DFT results

formula; space group; case; theory; remark; result; lab value
C14 HfFe2; P63/mmc; -; PBEsol; -; magnetic moment 0.92 μ_B/atom; HfFe2 (MgCu2 type, Fd-3m): saturation moment per atom = 0.973 μB
Y4Al2O9; P21/c; neutral O vacancy (site 4 of 9), 60-atom cell, from the pure elements; WC; doubtful: it includes the strain energy of another functional's geometry; ΔEf 6.08 eV; -